When the reaction Al(N(CH3)2)(dmap)* → Al(N(CH3)2)* + dmap* on Al-terminated θ-CuAl2(001) (dmap: 1-dimethylamino-2-propoxide) is calculated with rev-vdW-DF2, the Al-O bond length in the transition state (breaking bond) is 2.92 angstrom, the imaginary frequency of the transition state (magnitude, rigid slab) is 87 cm⁻¹, the net Bader charge of the adsorbate at the transition state is -1.30 e and the zero-point energy contribution to the forward activation barrier is -0.06 eV.
When gaseous AsH2(NEt2)⁺ (doublet, cation of: (diethylamino)arsine) is calculated with ωB97X-D3(BJ) (remark: the ion is at best metastable), the distance between the central As atom and a coordinating H atom is 1.515 angstrom, the As-N internuclear distance is 1.875 angstrom, the θ(H–As–H) is 97 ° and the H-As-N bond angle is 94 °.
When lone Al atom on a substrate-free h-BN monolayer having a single vacancy at an N site (adsorbed from above, 71-atom sheet supercell) is calculated with HSE06+rVV10 on r2SCAN+rVV10 geometries, the HOMO energy relative to the vacuum level on the atom's side is -4.72 eV and the LUMO energy relative to the vacuum level on the atom's side is -2.40 eV.
We ran r²SCAN on wurtzite GaN with Y on 16.7% of the cation sites (stress-free, one quasi-random Ga40Y8N48 cell) (remark: the same calculation in r2SCAN+rVV10 missed its lab check) and found that its ε∞ (E ⊥ c) is 5.74 and its out-of-plane optical dielectric constant (parallel to c) is 5.84.
We ran r2SCAN+rVV10//rev-vdW-DF2 on AlCl-covered Co(0001) (supercell area of 0.85 nm²) (remark: not checked against measurements; at best metastable in rev-vdW-DF2; a forced packing, past saturation; its magnetic state may differ from rev-vdW-DF2's) and found that its coverage-averaged adsorption energy at 12.9/nm², per adsorbate, negative when stable is -2.15 eV.
We ran RPBE on r2SCAN geometries on the recoil ejection of H from the surface of clean Mo(110) + 4.8 H/nm² (hydrogen at the very top of the slab, attached through 3 H–Mo bonds, recoiling perpendicularly outward, 0 K, 0.84 nm² cell) (remark: the same calculation in r2SCAN missed its lab check on differences between elements' cohesive energies) and found that its energy to remove a neutral H atom to infinity without relaxation is 2.88 eV.
When AlClF$_2$ on the Al/Ni-terminated (110) surface of NiAl is calculated with r2SCAN+rVV10//rev-vdW-DF2 (remark: the same calculation in rev-vdW-DF2 missed its lab check), the adsorption energy E$_{ads}$ (negative = bound) is -2.19 eV and the formation energy ΔE$_f$ with respect to solid aluminum and gaseous HCl, HF and H$_2$ is -5.77 eV.
We ran RPBE on rescaled rev-vdW-DF2 geometries on interstitial H in the Ir(111) subsurface (1.7 H/nm², most stable site at a depth of 2.15–4.3 Å) (remark: the same calculation in rev-vdW-DF2 missed its lab check on pure metals) and found that its E$_{abs}$(H) vs. ½ H$_2$(g) (exothermic if < 0) is 1.11 eV and its energy referenced to hydrogen adsorbed on the surface is 1.47 eV.
When Ti in place of one Co atom 4.1 Å below the Al/Co-terminated CoAl(110) surface is calculated with rev-vdW-DF2, the perpendicular height of titanium measured from the outermost atoms of the clean surface is -3.99 angstrom, the off-site relaxation distance of titanium is 0.15 angstrom, the Ti–Al NN distance is 2.57 angstrom, the Ti–Co NN distance is 2.64 angstrom, the atoms-in-molecules (AIM) charge of titanium is 0.88 e and the maximum host-atom displacement is 0.24 angstrom.
We ran ωB97X-D3(BJ) on gaseous InMe2⁺ (singlet, cation of: dimethylindium) and found that its distance between the central In atom and a coordinating C atom is 2.081 angstrom and its θ(C–In–C) is 180 °.
We ran rev-vdW-DF2 on the reaction WCl2* + H* → WCl* + HCl* on Si-terminated tetragonal WSi2(112) (remark: this method missed its lab check) and found that its E$_{TS}$ − E$_{IS}$, with the reactants adsorbed separately as the initial state is 1.68 eV.
When tetragonal HfO$_2$ in P42/nmc with Al at 6.25% of the cation sites, compensating O vacancies at 1.56% and non-compensating O vacancies at 1.56% of the O sites (zero stress, one Hf$_{30}$Al$_2$O$_{62}$ special quasirandom structure (SQS)) is calculated with r2SCAN+rVV10 (remark: the tetragonal cell is distorted, and is tetragonal only on average), the effective CN of Al is 4.0, the mean bond length of aluminum atoms is 1.795 angstrom, the effective CN of Hf is 6.5, the mean bond length of hafnium atoms is 2.129 angstrom, the effective CN of O is 3.2 and the mean bond length of oxygen atoms is 2.101 angstrom.